Computed values

According to r2SCAN+rVV10, scandium- and hydrogen-doped tetragonal HfO₂ (space group P42/nmc) with Sc on 3.12% of the cation sites and H on 1.56% of the anion sites (no applied stress, one SQS realization with cell contents Hf₃₁ScO₆₃H) has a mean bond length around H of 2.092 angstrom.